Calculated properties

We ran LAK on Ni4BSi in P4/mmm and found that its electronic DOS in a window of about ±0.2 eV centered on the Fermi energy is 0.291 states/eV per atom.
We ran r2SCAN on WTe2F in R-3m and found that its electronic DOS in a window of about ±0.2 eV centered on the Fermi energy is 0.498 states/eV per atom and its average band velocity magnitude at E$_F$ is 4.452 10⁵ m/s.
We ran r2SCAN on BInP$_2$ in P3m1 ((0001) plane strained biaxially by -1.5%) and found that its electronic DOS in a window of about ±0.2 eV centered on the Fermi energy is 0.124 states/eV per atom, its E$_{strained}$ − E$_{unstrained}$ is 4.882 meV/atom and its mean in-plane stress (negative in compression) is -2.693 GPa.
When AlNiTi$_6$ in Pm$\bar{3}$ is calculated with r2SCAN+rVV10, the electronic DOS in a window of about ±0.2 eV centered on the Fermi energy is 1.254 states/eV per atom.
When F$_6$MoNb in Fm$\bar{3}$m is calculated with PBEsol, the electronic DOS in a window of about ±0.2 eV centered on the Fermi energy is 0.575 states/eV per atom, the spin polarization near the Fermi level is -100 % and the maximum spin magnetic moment on a single atom is 2.129 μB.
We ran HSE12s on ScSe$_4$ in P4/mcc and found that its electronic DOS in a window of about ±0.2 eV centered on the Fermi energy is 0.234 states/eV per atom.
When monoclinic Ag2AuTe2 in C2/m is calculated with mBEEF, the electronic DOS in a window of about ±0.2 eV centered on the Fermi energy is 0.254 states/eV per atom.
We ran HSE06+D3(BJ) on S$_3$Se$_3$Sn$_2$Ta in P3m1 (same cell size and shape as TaPt$_2$S$_3$Se$_3$) and found that its electronic DOS in a window of about ±0.2 eV centered on the Fermi energy is 0.165 states/eV per atom.
When Fe$_3$GaTl$_2$ in P4/mmm is calculated with MS-PBEl (remark: doubtful), the electronic DOS in a window of about ±0.2 eV centered on the Fermi energy is 0.850 states/eV per atom and the spin polarization near the Fermi level is -64.15 %.
We ran r2SCAN on Ag$_2$AlCaSe$_4$ in I222 and found that its electronic DOS in a window of about ±0.2 eV centered on the Fermi energy is 0.307 states/eV per atom.
When α-CTa$_2$ in P$\bar{3}$m1 (under +2.25% shear between [1$\bar{1}$00] and [0001]) is calculated with PBEsol (remark: doubtful: the k-mesh, or the interpolation on it, may be too coarse), the electronic DOS in a window of about ±0.2 eV centered on the Fermi energy is 0.248 states/eV per atom.
When β-CNb$_2$ in P$\bar{3}$1m is calculated with MS2, the electronic DOS in a window of about ±0.2 eV centered on the Fermi energy is 0.419 states/eV per atom.
When Ti3S3Se2Te in P3m1 is calculated with optB88-vdW, the electronic DOS in a window of about ±0.2 eV centered on the Fermi energy is 0.312 states/eV per atom.
When Mg$_3$Pt$_3$Zn$_2$ in Immm ((001) plane strained biaxially by +0.5%) is calculated with PBEsol, the electronic DOS in a window of about ±0.2 eV centered on the Fermi energy is 0.258 states/eV per atom, the E$_{strained}$ − E$_{unstrained}$ is 0.365 meV/atom and the mean in-plane stress (negative in compression) is 0.755 GPa.
We ran PBEsol on AgIn5 in Cmmm (+1.6% biaxial strain in the (100) plane, other dimensions held) and found that its electronic DOS in a window of about ±0.2 eV centered on the Fermi energy is 0.436 states/eV per atom, its E$_{strained}$ − E$_{unstrained}$ is 3.983 meV/atom and its mean in-plane stress (negative in compression) is 1.592 GPa.
When CrTl in Fd$\bar{3}$m is calculated with LDA, the electronic DOS in a window of about ±0.2 eV centered on the Fermi energy is 0.672 states/eV per atom, the average band velocity magnitude at E$_F$ is 5.616 10⁵ m/s and the maximum spin magnetic moment on a single atom is 3.535 μB.
When Ga$_7$Ti in Fm$\bar{3}$m (same cell size and shape as TiAl$_7$) is calculated with PBEsol, the electronic DOS in a window of about ±0.2 eV centered on the Fermi energy is 0.511 states/eV per atom.
We ran LDA on Al$_2$Cu$_2$IrRu in Fmm2 and found that its electronic DOS in a window of about ±0.2 eV centered on the Fermi energy is 0.517 states/eV per atom.
When CuIr in Pm$\bar{3}$m is calculated with r2SCAN, the electronic DOS in a window of about ±0.2 eV centered on the Fermi energy is 0.784 states/eV per atom, the average band velocity magnitude at E$_F$ is 4.981 10⁵ m/s, the spin polarization near the Fermi level is -20.74 %, the Hill shear modulus is 81.51 GPa, the Young's modulus E in the Hill approximation is 221.4 GPa and the single-crystal elastic constant C11 is 288.9 GPa.
When Sn2SSe3 in P3m1 is calculated with LDA, the electronic DOS in a window of about ±0.2 eV centered on the Fermi energy is 0.414 states/eV per atom.
When AlNiTcTi in F$\bar{4}$3m (same cell size and shape as TiTcPtAl) is calculated with mTASK, the electronic DOS in a window of about ±0.2 eV centered on the Fermi energy is 0.111 states/eV per atom and the maximum spin magnetic moment on a single atom is 0.246 μB.
We ran r2SCAN on Ta3Ti4 in I4/mmm (remark: doubtful: it relaxed to a cell whose proportions differ from the given one's by over 8%) and found that its electronic DOS in a window of about ±0.2 eV centered on the Fermi energy is 1.854 states/eV per atom, its Hill shear modulus is 24.97 GPa, its Young's modulus E in the Hill approximation is 70.73 GPa, its single-crystal elastic constant C11 is 149.5 GPa, its single-crystal elastic constant C12 is 132.0 GPa and its single-crystal elastic constant C13 is 134.5 GPa.
We ran PBEsol on CoMo$_2$Ru$_4$W in C2/m and found that its electronic DOS in a window of about ±0.2 eV centered on the Fermi energy is 0.871 states/eV per atom.
When gamma′-Co$_3$Nb (uniaxial [001] strain of +1.6%, laterally clamped) is calculated with PBEsol, the electronic DOS in a window of about ±0.2 eV centered on the Fermi energy is 0.971 states/eV per atom, the average band velocity magnitude at E$_F$ is 2.625 10⁵ m/s, the E$_{strained}$ − E$_{unstrained}$ is 3.614 meV/atom and the uniaxial stress (+ tensile, − compressive) is 6.180 GPa.